Computed values

Task: estimate the r²SCAN result for a Li3Ti3V5Co8Si8(20-25) slab (space group R3m, No. 160) (no spin) (remark: may be polar).
Answer: γ_surf 2.4 J/m^2

Task: estimate the r2SCAN+rVV10 result for the (201) surface of PtSbAs (space group P213).
Answer: γ_surf 1.6 J/m^2

Q: What does r²SCAN give for a silver aluminate(011) slab (space group Pna21, No. 33)?
A: The γ_surf is 1.3 J/m^2.

Q: What does r²SCAN give for an In18MoN20(110) slab (space group Pmn21, No. 31)?
A: The γ_surf is 1.5 J/m^2.